r2SCAN+rVV10 predicts that Nb single atom + 2 V_Se (adjacent, both top layer) in free-standing 1H-WSe<sub>2</sub> monolayer (binding site reached from above the sheet) (remark: this method missed its lab check) has a height above the sheet's mid-plane of 1.91 Å.

r2SCAN+rVV10 gives one gallium atom on free-standing monolayer 1H-MoSe<sub>2</sub> with a vacancy of one molybdenum and three of its selenium neighbours (cut from the upper face) (binding site reached from above the sheet) (remark: this method missed its lab check) a height above the sheet's mid-plane of 2.50 Å.

r2SCAN+rVV10 gives single Bi atom on freestanding monolayer 1H-MoSe<sub>2</sub> with an O_Se substitutional defect in the upper face (binding site reached from above the sheet) (remark: this method missed its lab check) a height above the sheet's mid-plane of 4.01 Å.

r2SCAN+rVV10 predicts that single Cd atom on freestanding monolayer 1H-WSe<sub>2</sub> with an O_Se substitutional defect in the upper face (at the first-order saddle point of the penetration path) has a height above the sheet's mid-plane of -1.61 Å, a Bader charge of Cd of 0.61 e, a Hirshfeld moment of Cd of 0.09 μB, a net spin moment of 0.0 μB, a shortest Cd-Se distance of 2.36 Å and a shortest Cd-W distance of 2.69 Å.

r2SCAN+rVV10 gives Cs single atom + 2 V_S (adjacent, both top layer) in free-standing 1H-WS<sub>2</sub> monolayer (binding site reached from above the sheet) (remark: this method missed its lab check) a height above the sheet's mid-plane of 3.72 Å.

r2SCAN+rVV10 gives one zinc atom on free-standing monolayer 1H-WSe<sub>2</sub> with a vacancy of one tungsten and three of its selenium neighbours (cut from the upper face) (at the first-order saddle point of the penetration path) a height above the sheet's mid-plane of -0.35 Å, a Bader charge of Zn of 0.58 e, a Hirshfeld moment of Zn of 0.00 μB, a net spin moment of 0.0 μB, a shortest Zn-Se distance of 2.33 Å and a deformation energy of the sheet of 1.08 eV.

r2SCAN+rVV10 predicts that one Ca atom on free-standing monolayer 1H-WSe2 with one Se vacancy in the upper face (where it lands from above) (remark: this method missed its lab check) has a height above the sheet's mid-plane of 2.51 Å.

r2SCAN+rVV10 predicts that one zirconium atom on an unsupported 1T-phase HfSe<sub>2</sub> monolayer with one selenium vacancy on the upper side (binding site reached from above the sheet) (remark: this method missed its lab check) has a height above the sheet's mid-plane of 2.26 Å.

r2SCAN+rVV10 gives one yttrium atom on an unsupported hexagonal BN monolayer with a 21.8° tilt boundary of five- and seven-membered rings, with N-N bonds (adsorbed from below) (remark: this method missed its lab check) a height above the sheet's mid-plane of -2.18 Å.

r2SCAN+rVV10 gives one zirconium atom on free-standing monolayer 1H-MoSe<sub>2</sub> with a vacancy of one molybdenum and three of its selenium neighbours (cut from the upper face) (binding site reached from above the sheet) (remark: this method missed its lab check) a height above the sheet's mid-plane of 0.33 Å.